Computed values

film of V on diamond(110)
functional: r²SCAN
γ_int: 1.95 J/m2

cubic SiGe(110)/tetragonal Ga2AsP(100) [zincblende (110)]
functional: r2SCAN+rVV10 with dielectric-dependent hybrid r2SCAN band edges
remark: not checked against measurements
VBO (film relative to the substrate): 0.53 eV
CBO (film relative to the substrate): -0.30 eV